{"formula": "Co3NiCu2Sn2", "sg": "Fmmm", "xc": "GGA-PBEsol", "ΔH_mix relative to Ni₂CuSn (P4/mmm) and Co₂CuSn (P4/mmm) [meV/atom]": -4.416, "VRH Poisson's ratio": 0.320, "isotropic aggregate VP [km/s]": 5.317, "speed of sound (shear waves, polycrystal) [km/s]": 2.736, "Debye characteristic temperature from elastic data [K]": 391.4}